Calculated properties

## Sc4Ir3Zn intermetallic (I4/mmm)
DFT-r2SCAN results
unscreened intraband plasma energy: 3.75 eV
smallest principal Drude plasma energy ħω_p: 3.64 eV
energy of the lowest-lying plasmon: 13.51 eV
−Re(ε)/Im(ε) at a wavelength of 633 nm: 0.53
solar absorptivity of the opaque material: 42 %
fraction of daylight transmitted by a 10-nm-thick film: 43 %